Rb2KSc(BO3)2 (P-3m1) by r2SCAN => formation energy -2.63 eV/atom
CrCoB2 (Pnma) by PBE => formation energy -0.30 eV/atom
La5In3Br (P63/mcm) by r2SCAN => formation energy -0.84 eV/atom
AlSiCN (P3m1) by HSEsol => formation energy -0.93 eV/atom
LuBi2O4I (P4/mmm) by HSE06 => formation energy -1.91 eV/atom
manganese orthogermanate (Mn2GeO4) (I-42d) by r²SCAN+U => formation energy -2.00 eV/atom
Y2AlO3Cl3 (C2/m) by r²SCAN+D4 => formation energy -3.13 eV/atom
Na2C2 (P21/c) by r2SCAN => formation energy 0.12 eV/atom; vs expt.: Na2C2 (I41/acd): formation enthalpy = 17.2 kJ/mol
NaFeZr2F11 (C2/m) by PBE => formation energy -3.27 eV/atom
ruthenium tetraphosphide (RuP4) (C2221) by r2SCAN => formation energy -0.49 eV/atom
lithium niobate (LiNbO3) (Cm) by r2SCAN => formation energy -2.67 eV/atom; vs expt.: LiNbO3 (hexagonal, R3c): formation enthalpy = -1365.2 kJ/mol (298 K)
Ti3Pt3CuSb2 (P3m1) by r2SCAN => formation energy -0.70 eV/atom
La3AlC (Pm-3m) by r²SCAN+rVV10 => formation energy -0.28 eV/atom
strontium metavanadate (SrV2O6) (C2/m) by r²SCAN+rVV10 => formation energy -2.83 eV/atom
KBiThS4 (Cmc21) by r²SCAN+rVV10 => formation energy -1.46 eV/atom
tellurium chloride pentafluoride (TeClF5) (Cc) by r²SCAN+D4 => formation energy -1.93 eV/atom